InGaTe in P3m1, +2% strain along the [0001] axis, no transverse cell relaxation; DFT (r2SCAN); density of states within about 0.2 eV of the Fermi energy: 0.304 states/eV per atom; avg. Fermi velocity v_F: 8.317 10⁵ m/s; strain energy E_s: 1.818 meV atom⁻¹; tension-positive uniaxial stress: 0.994 GPa
1T-ZrTe2 in P-3m1, +3% uniaxial strain along [1-100]; rVV10; density of states within about 0.2 eV of the Fermi energy: 0.303 states/eV per atom; avg. Fermi velocity v_F: 3.863 10⁵ m/s; strain energy E_s: 5.019 meV atom⁻¹; tension-positive uniaxial stress: 1.758 GPa
Hf2GaC in R3m; DFT-PBEsol; density of states within about 0.2 eV of the Fermi energy: 0.273 states/eV per atom; avg. Fermi velocity v_F: 5.868 10⁵ m/s
ZrSi2 in P6422; HISS+SOC; density of states within about 0.2 eV of the Fermi energy: 0.304 states/eV per atom
Sr2MgAlIn2 in Cm, +0.75% uniaxial deformation along [010]; DFT (r2SCAN); density of states within about 0.2 eV of the Fermi energy: 0.383 states/eV per atom; strain energy E_s: 0.374 meV atom⁻¹; tension-positive uniaxial stress: 0.508 GPa
Mn3Sn in Pm-3m; hybrid DFT (HSE06) (remark: not the ground state); density of states within about 0.2 eV of the Fermi energy: 0.560 states/eV per atom; spin polarisation in the vicinity of the Fermi level: -51.89 %; maximum local spin moment: 4.429 μ_B [lab value: Mn3Sn (phase not stated): ordered moment 3 μB (for Mn, approximate, non-collinear 120 degree order)]
C54 TiSi2 in Fddd, +1.2% uniaxial strain along [001]; DFT-PBEsol; density of states within about 0.2 eV of the Fermi energy: 0.378 states/eV per atom; free-carrier plasma energy averaged over all directions: 5.120 eV; mean ρ_0 × λ over crystal directions: 11.99 10⁻¹⁶ Ω m²; tension-positive uniaxial stress: 4.561 GPa [lab value: unstrained TiSi2 (Fddd): plasma energy 4.2 eV (optical)]
Zr5Ru3 in P4/mmm, constrained to the Ti5Ru3 lattice; DFT-PBEsol; density of states within about 0.2 eV of the Fermi energy: 0.546 states/eV per atom